DFT results

We ran r2SCAN on vacancy-mediated migration of tin in cubic Al₂Pt in #225 (Al sublattice, paired with V_Al, rich limits at the elemental references or the onset of spontaneous vacancy formation, other compounds not considered) (remark: this method missed its lab check; diffusion in real samples may be far faster) and found that its activation energy for diffusion including vacancy formation in the platinum-rich limit is 1.90 eV and its activation energy for diffusion including vacancy formation in the aluminum-rich limit is 3.35 eV.
When vacancy-mediated migration of cobalt in cubic RuSi in #221 (Ru sublattice, paired with V_Ru, rich limits at the elemental references or the onset of spontaneous vacancy formation, other compounds not considered) is calculated with RPBE on r2SCAN geometries (remark: the same calculation in r2SCAN missed its lab check; an upper bound; diffusion in real samples may be far faster), the activation energy for diffusion including vacancy formation in the ruthenium-rich limit is 4.41 eV and the activation energy for diffusion including vacancy formation in the silicon-rich limit is 3.94 eV.
When vacancy-mediated migration of nickel in hexagonal Os in #194 (substitutional on the Os site, paired with V_Os) is calculated with optB86b-vdW on r2SCAN geometries (remark: the same calculation in r2SCAN missed its lab check on differences between solutes), the Q with thermal equilibrium vacancies is 5.80 eV and the extrinsic diffusion activation energy (fixed vacancy concentration) is 2.50 eV.
When vacancy-mediated migration of bismuth in cubic ZrN in #225 (N sublattice, paired with V_N, rich limits at the elemental references or the onset of spontaneous vacancy formation, other compounds not considered) is calculated with RPBE on r2SCAN geometries (remark: the same calculation in r2SCAN missed its lab check; diffusion in real samples may be far faster), the activation energy for diffusion including vacancy formation in the zirconium-rich limit is 2.55 eV and the activation energy for diffusion including vacancy formation in the nitrogen-rich limit is 4.52 eV.